1. (0 0 1)-oriented tetragonal RuO$_{2}$ surface in P4$_{2}$/mnm, tetragonal, 4.6 Å slab: LDA (remark: doubtful: it includes the strain energy of another functional's geometry) surface energy 2.6 J/m2
2. (1 1 0)-oriented body-centered cubic Mo surface, 11.2 Å slab: PBEsol (remark: doubtful: it includes the strain energy of another functional's geometry) surface energy 3.1 J/m2; vs expt.: Mo (bcc, Im-3m): mean surface energy 2.2 J/m²
3. (1 1 0)-oriented cubic double perovskite Ba$_{2}$CaMoO$_{6}$ surface, 8.8 Å slab: PW91 (remark: doubtful: it includes the strain energy of another functional's geometry) surface energy 1.0 J/m2
4. (0 1 0)-oriented monoclinic In$_{2}$GaAl$_{2}$P$_{5}$ surface in Cm, monoclinic, 6.0 Å slab: PET-OMAD-S (machine-learned potential) surface energy 0.9 J/m2
5. (0001)-oriented trigonal Te surface in P3$_{1}$21, trigonal, 6.0 Å slab: PBE (remark: doubtful: it includes the strain energy of another functional's geometry) surface energy 0.2 J/m2
6. (11$\bar{2}$0)-oriented hexagonal CoPd surface in P$\bar{6}$m2, hexagonal, 4.0 Å slab: PBEsol surface energy 2.2 J/m2
7. (10$\bar{1}$0)-oriented hexagonal CdTe surface, 11.9 Å slab: PET-OMat-S (machine-learned potential) surface energy 0.2 J/m2
8. (11$\bar{2}$0)-oriented rhombohedral AgCrSeTe surface in R3m, rhombohedral, 5.6 Å slab: PET-OMat-S (machine-learned potential) surface energy 0.4 J/m2
9. (10$\bar{1}$0)-oriented trigonal ZnAl$_{2}$ surface in P$\bar{3}$m1, trigonal, 12.1 Å slab: PBE+D3 (remark: doubtful: it includes the strain energy of another functional's geometry) surface energy 1.2 J/m2
10. (1 1 0)-oriented tetragonal PbSn$_{4}$Te$_{5}$ surface in I4/mmm, tetragonal, 9.7 Å slab: PET-MAD-S 1.6 (machine-learned potential) surface energy 0.3 J/m2
11. (0 1 0)-oriented monoclinic BaNCSCl surface in P2$_{1}$/m, monoclinic, 9.1 Å slab: PBE (remark: doubtful: it includes the strain energy of another functional's geometry) surface energy 0.2 J/m2
12. (0 1 0)-oriented monoclinic ZrTa$_{3}$C$_{4}$ surface in P2$_{1}$/m, monoclinic, 4.8 Å slab: MACE-MPA-0 (machine-learned potential) surface energy 3.0 J/m2
13. 4H-ZnS in P63mc, (10-10) surface, 10.0 Å film: PBE surface energy 0.5 J/m2
14. (0 0 1)-oriented orthorhombic-I HfO$_{2}$ surface, 5.0 Å slab: vdW-DF-C09 (remark: doubtful: it includes the strain energy of another functional's geometry) surface energy 2.0 J/m2
15. zinc-blende GaBi in F-43m, (110) surface, 6.8 Å film: WC surface energy 0.4 J/m2
16. (1 1 0)-oriented chalcopyrite MgSiP$_{2}$ surface in I$\bar{4}$2d, tetragonal, 16.2 Å slab: MACE-MPA-0 (machine-learned potential) surface energy 0.9 J/m2